First-principles data

[DFT-PBEsol] Ag2Ga2SSe3 (C2): hole mass (harmonic mean over directions) = 0.168 m_e, median energy of the optical transitions = 4.117 eV
[r²SCAN+D3(BJ)] monoclinic Hf2PtS3Se3 (Cm), 2D sheet, layer count 2: hole mass (harmonic mean over directions) = 0.288 m_e